Calculated properties

## In4AlSb5 in I-4m2, +1.5% shear strain between [110] and [001]
PBEsol results
strain energy E_s: 0.632 meV/atom
shear stress component: 0.409 GPa

## Al₂GeSe in #122, +3% biaxial strain in the (001) plane, other dimensions held
LDA results
strain energy E_s: 16.94 meV/atom
average in-plane stress (σ_xx + σ_yy)/2 (tensile > 0): 3.730 GPa

## KRb₂TeH in #123, +1% uniaxial strain along [100]
r2SCAN results
strain energy E_s: 0.330 meV/atom
longitudinal stress in uniaxial tension (+) or compression (−): 0.315 GPa

## Cu₂SiS₃ in #36, +2% uniaxial strain along [100], other dimensions held
SevenNet-l3i5 (machine-learned potential) results
strain energy E_s: 2.592 meV/atom
longitudinal stress in uniaxial tension (+) or compression (−): 2.309 GPa

## SnTaNbO6 in Cm, +1% biaxial strain in the (001) plane
Hartree-Fock results
remark: doubtful: it relaxed to a cell whose proportions differ from the given one's by over 8%
strain energy E_s: 2.065 meV/atom
average in-plane stress (σ_xx + σ_yy)/2 (tensile > 0): 2.001 GPa

## GaAlB2N4 in R3m, +1% biaxial strain in the (0001) plane
PBEsol results
strain energy E_s: 2.570 meV/atom
average in-plane stress (σ_xx + σ_yy)/2 (tensile > 0): 5.331 GPa

## rock-salt PbSe, +1.5% shear strain between [110] and [001]
MACE-MPA-0 (machine-learned potential) results
strain energy E_s: 0.304 meV/atom
shear stress component: 0.215 GPa

## HfMg₂O₄ in #12, -1.5% biaxial strain in the (100) plane
r2SCAN results
strain energy E_s: 4.822 meV/atom
average in-plane stress (σ_xx + σ_yy)/2 (tensile > 0): -4.055 GPa

## 4H-ZnS, +0.5% uniaxial strain along [0001]
BEEF-vdW results
strain energy E_s: 0.143 meV/atom
longitudinal stress in uniaxial tension (+) or compression (−): 0.545 GPa

## Al₂GaBN₄ in #82, -2% biaxial strain in the (001) plane
r2SCAN results
strain energy E_s: 9.276 meV/atom
average in-plane stress (σ_xx + σ_yy)/2 (tensile > 0): -7.917 GPa

## ordered In₀.₅Al₀.₅N in #166, +1.2% biaxial strain in the (0001) plane
r2SCAN results
strain energy E_s: 4.679 meV/atom
average in-plane stress (σ_xx + σ_yy)/2 (tensile > 0): 6.164 GPa

## ordered NaIn₀.₅Ga₀.₅H₂ in #38, +2.4% uniaxial strain along [001], other dimensions held
PBEsol+D3 results
strain energy E_s: 1.073 meV/atom
longitudinal stress in uniaxial tension (+) or compression (−): 0.906 GPa

## ordered Mg₀.₂₅Cd₀.₇₅S₀.₅Se₀.₅ in #160, -1% biaxial strain in the (0001) plane
r2SCAN results
strain energy E_s: 1.796 meV/atom
average in-plane stress (σ_xx + σ_yy)/2 (tensile > 0): -1.393 GPa

## ordered BaS₀.₂Se₀.₈ in #71, +2.4% uniaxial strain along [010]
PBEsol results
strain energy E_s: 5.055 meV/atom
longitudinal stress in uniaxial tension (+) or compression (−): 1.867 GPa

## Zn₆Te₅S in #8, +2% biaxial strain in the (001) plane, other dimensions held
r2SCAN+D3(BJ) results
strain energy E_s: 7.137 meV/atom
average in-plane stress (σ_xx + σ_yy)/2 (tensile > 0): 2.046 GPa

## ordered In₀.₄Ga₀.₆P₀.₈Sb₀.₂ in #160, +1.6% biaxial strain in the (0001) plane, other dimensions held
SOGGA results
strain energy E_s: 5.848 meV/atom
average in-plane stress (σ_xx + σ_yy)/2 (tensile > 0): 2.509 GPa

## ordered Cd₀.₄Hg₀.₄Zn₀.₂Se in #160, +2.4% biaxial strain in the (10-10) plane
Stillinger-Weber (force field) results
strain energy E_s: 9.022 meV/atom
average in-plane stress (σ_xx + σ_yy)/2 (tensile > 0): 2.219 GPa

## ordered In₀.₂₅Ga₀.₂₅Al₀.₅P in #111, +0.8% uniaxial strain along [001]
GFN1-xTB (tight binding) results
strain energy E_s: 0.266 meV/atom
longitudinal stress in uniaxial tension (+) or compression (−): 0.481 GPa

## face-centered cubic Pt, +0.75% biaxial strain in the (111) plane
PET-OMAD-S (machine-learned potential) results
strain energy E_s: 1.213 meV/atom
average in-plane stress (σ_xx + σ_yy)/2 (tensile > 0): 1.747 GPa

## CoIrRuNb in #47, +0.8% biaxial strain in the (001) plane
MACE-MPA-0 (machine-learned potential) results
strain energy E_s: 2.341 meV/atom
average in-plane stress (σ_xx + σ_yy)/2 (tensile > 0): 3.264 GPa

## L12 TiPd3 in Pm-3m, +1.5% uniaxial strain along [111]
MEAM (force field) results
strain energy E_s: 2.014 meV/atom
longitudinal stress in uniaxial tension (+) or compression (−): 2.877 GPa

## CdCaAsH in #186, +0.5% uniaxial strain along [11-20]
r2SCAN+D3(BJ) results
strain energy E_s: 0.135 meV/atom
longitudinal stress in uniaxial tension (+) or compression (−): 0.437 GPa

## WSSe in #160, +0.5% biaxial strain in the (0001) plane
BEEF-vdW results
strain energy E_s: 0.682 meV/atom
average in-plane stress (σ_xx + σ_yy)/2 (tensile > 0): 1.120 GPa

## zinc-blende AlAs, +1% biaxial strain in the (111) plane, other dimensions held
MACE-MPA-0 (machine-learned potential) results
strain energy E_s: 2.892 meV/atom
average in-plane stress (σ_xx + σ_yy)/2 (tensile > 0): 1.934 GPa